Calculated properties

1. amorphous SnO2, reaction Sn-O + H2O → Sn-OH + H-O of one molecule with one Sn-O bond, at one 2.04 Å bond picked as typical, with the attacked Sn bonded to 7 O, and the leaving O to 3 Sn at angles of 109° and 133° to the bond, with the molecule beside it, before it reacts: r2SCAN+rVV10 (remark: a learned potential made the glass; other bonds change too) Bader charge of the attacked Sn 2.54 e, Bader charge of the leaving O -1.25 e, Bader charge of the molecule's O -1.36 e, Bader charge of the transferred H 0.66 e